Task: estimate the LDA result for w-Al0.67Sc0.33N:Ga with Ga at 8.33% of cation sites ((0001)-oriented film at +1% biaxial strain, single Al28Sc16Ga4N48 special quasirandom structure) (remark: not checked against measurements).
Answer: a-axis lattice parameter 3.280 Å and c-axis length 4.873 Å

Q: What does rev-vdW-DF2 give for SiHCl2 adsorbed on Si-terminated C54-TiSi2(111) precovered with 4.4 CH3CH(CH3)O per nm² (1.36 nm² cell) (remark: this method missed its lab check on clean surfaces; the surface itself rearranges; the layer rearranges into a higher form than its reference, and a lower one may exist; an adsorbed state may be short-lived; the layer has a lower arrangement that the search missed; the search may have missed a lower arrangement of the layer)?
A: The formation energy w.r.t. HCl(g) + SiH4(g) + H2(g) is -0.96 eV and the ΔΔE_ads vs. clean surface (positive = weaker binding) is 1.34 eV.

Q: What does r²SCAN give for the point defect Li_Al in tetragonal TiAlN2 (I41/amd, no. 141) (chemically ordered alloy) (remark: not checked against measurements)?
A: The E_sol(Li), μ_Li = E_bulk(Li), μ_Al = E_bulk(Al) is -0.50 eV.

Task: estimate the r²SCAN result for an H atom (of a hydroxyl; nearest O at 1.003 and 1.65 Å; its O has Zn at 2.03 Å (which has 4 O), Zn at 2.04 Å (4 O), Zn at 2.09 Å (4 O)) at interstitial H (charge +1; as a hydroxyl; nearest metals Zn at 2.3 Å, Zn at 2.4 Å, Zn at 2.4 Å, Zn at 2.6 Å and Zn at 2.6 Å) in amorphous In-Zn oxide (In:Zn = 1:3) (remark: such values missed their lab check, which had only other elements; a learned potential made the glass).
Answer: C_Q(²H) 0.184 MHz and quadrupole asymmetry parameter η 0.02

Q: What does harmonic transition-state theory on RPBE//rev-vdW-DF2 give for the reaction Ru(dmbd)(CO)3* → Ru(dmbd)(CO)2* + CO* on Ru(0001) precovered with 7.5 O per nm² (1.59 nm² cell, dmbd: 2,3-dimethylbutadiene) (remark: an adsorbed state may be short-lived; may be too fast, as any rise to the separated fragments isn't counted; the reactant is unbound in this method, so this means little)?
A: The log10 of the forward rate coefficient in s⁻¹ at 200 °C is 12.4, the log10 of the forward rate coefficient in s⁻¹ at 300 °C is 12.7 and the log10 of the forward rate coefficient in s⁻¹ at 400 °C is 12.8.

Q: What does r²SCAN-D4//ωB97X-D3(BJ) give for the gas-phase dissociative ionization e⁻ + Ir(NH2) → Ir⁺ + NH2 + 2 e⁻ (remark: not checked against measurements; a ground state's spin is unsure)?
A: The reaction threshold energy from thermochemistry at 0 K is 12.04 eV.

Task: estimate the PBEsol on HSE06 geometries result for the (N_O–H_i) defect complex in anatase TiO2 (I41/amd, no. 141) (charge +1, spin 1/2, about Cs symmetry, nucleus: H with 1 N at 1.03 Å, part of the defect, 1.03 Å from the atom with the most spin) (remark: this charge is never the stable one).
Answer: ¹H isotropic hyperfine coupling constant -39.2 MHz, axial component b of the ¹H hyperfine tensor (with A∥ = a + 2b) 23.4 MHz and ∫(ρ↑ − ρ↓) dV over the atom's Voronoi cell 0.047 electrons

Q: What does HSE06 give for the point defect Ir_i in α-Al2O3 (total magnetic moment 0 μB for q = +3 and 1 μB for q = +2, metastable configuration at q = +3) (remark: the same atoms are lower as another defect; such values missed their lab check)?
A: The Franck–Condon energy EFC in final charge state +3, from the ground-state geometry of initial charge state +2 is 1.94 eV, the mean number of phonons emitted (Huang–Rhys factor) on relaxing in charge state +3 from the charge +2 geometry is 26, the effective vibrational quantum ħΩ at charge +3 along the generalized coordinate Q between charge states +3 and +2 is 68 meV, the Franck–Condon energy EFC in final charge state +2, from the ground-state geometry of initial charge state +3 is 1.94 eV, the mean number of phonons emitted (Huang–Rhys factor) on relaxing in charge state +2 from the charge +3 geometry is 29 and the effective vibrational quantum ħΩ at charge +2 along the generalized coordinate Q between charge states +3 and +2 is 61 meV.

Task: estimate the r²SCAN on rescaled PBEsol geometries result for a free-standing 1.06 nm thick (10-10) film of Co (P63/mmc) (10 atomic layers, both faces Co-terminated and cut 0.71 Å above the next layer, 300 K, current along [1-210]) (remark: not checked against measurements).
Answer: ballistic-limit G/W 16.5 G₀/nm, ballistic electrical conductance divided by cross-section area 1.19 ×10¹⁵ S/m², ballistic conductance per unit area normalised by its bulk value 1.12, electrical conductivity normalized to the bulk value for the same constant relaxation time 1.11 and percentage of ballistic conductance carried by majority-spin electrons 49 %

Task: estimate the rev-vdW-DF2 with HSE06 band edges result for the point defect Al_i in cubic BAs (F-43m, no. 216) (μi = μi(pure element) for every species) (remark: a lower state may be missing; not checked against measurements).
Answer: formation energy (EF = Eg/2) 6.31 eV and stable charge state q at midgap EF 1 e

Task: estimate the transition-state theory on optB88-vdW//r²SCAN+rVV10 result for PCl3 adsorbed on bare Si0.5Ge0.5(100), with buckled dimers (p(2×2)) (1.22 nm² cell) (remark: not checked against measurements; one random arrangement of the alloy).
Answer: activation energy of non-dissociative desorption at 250 °C (Arrhenius) 0.81 eV, base-10 logarithm of the rate constant for desorption of the intact molecule in s⁻¹ at 150 °C 7.2, base-10 logarithm of the rate constant for desorption of the intact molecule in s⁻¹ at 250 °C 9.1, base-10 logarithm of the rate constant for desorption of the intact molecule in s⁻¹ at 350 °C 10.3 and base-10 logarithm of the rate constant for desorption of the intact molecule in s⁻¹ at 450 °C 11.2

Task: estimate the DD-RSH-CAM result for Fe on Cd's site in wurtzite CdS (P63mc) (remark: this method missed its lab check on levels).
Answer: spectral width of the emission at T = 300 K (e⁻ capture, initial q = +1) 0.37 eV